[DFT (r2SCAN)] amorphous hafnium lutetium oxide (Lu/(Hf+Lu) = 0.13) (remark: a learned potential made the glass): static dielectric constant = 18.4
[DFT (r2SCAN)] a-Sn-In-O (cation ratio Sn:In = 62:38) (remark: a learned potential made the glass): static dielectric constant = 16.7
[DFT (r2SCAN)] a-Si-Y-O-N (cation ratio Si:Y = 65:35, N/(N+O) = 0.3) (remark: a learned potential made the glass): static dielectric constant = 11.5
[DFT (r2SCAN)] a-AlHfZrOx (Al:Hf:Zr = 36:35:29) (remark: a learned potential made the glass): static dielectric constant = 16.5
[DFT (r2SCAN)] amorphous Zn43Ge30W20In7 oxide (remark: a learned potential made the glass): static dielectric constant = 11.5
[DFT (r2SCAN)] a-Ge–Sb–Se (5 at.% Ge, 33 at.% Sb and 62 at.% Se) (remark: a learned potential made the glass): static dielectric constant = 23.0
[DFT (r2SCAN)] amorphous Ga54Ge26W20 oxide (remark: a learned potential made the glass): static dielectric constant = 9.04
[DFT (r2SCAN)] a-LaZrScOx (La:Zr:Sc = 50:36:14) (remark: a learned potential made the glass): static dielectric constant = 24.7
[DFT (r2SCAN)] a-Ge–Sb–Te–Se (15 at.% Ge, 23 at.% Sb, 20 at.% Te and 42 at.% Se) (remark: a learned potential made the glass): static dielectric constant = 19.9
[DFT (r2SCAN)] a-Si0.494N0.506:H (21 at.% H, density 2.855 g/cm³) (remark: a learned potential made the glass): static dielectric constant = 9.66
[DFT (r2SCAN)] amorphous lanthanum hafnium zirconium oxide (Hf/(La+Hf+Zr) = 0.14, Zr/(La+Hf+Zr) = 0.08) (remark: a learned potential made the glass): static dielectric constant = 26.3
[DFT (r2SCAN)] a-SiZrYOx (Si:Zr:Y = 67:17:16) (remark: a learned potential made the glass): static dielectric constant = 8.31
[DFT (r2SCAN)] amorphous Si53Al19Y18Zr10 oxynitride with 30% N (remark: a learned potential made the glass): static dielectric constant = 11.0
[DFT (r2SCAN)] a-Si-Al-Mg-Ca-O-N (cation ratio Si:Al:Mg:Ca = 53:19:18:10, N/(N+O) = 0.18) (remark: a learned potential made the glass): static dielectric constant = 7.73
[DFT (r2SCAN)] a-Ge–Se–S (50 at.% Ge, 5 at.% Se and 45 at.% S) (remark: a learned potential made the glass): static dielectric constant = 17.8
[DFT (r2SCAN)] amorphous Si84Al16 oxide (remark: a learned potential made the glass): static dielectric constant = 4.29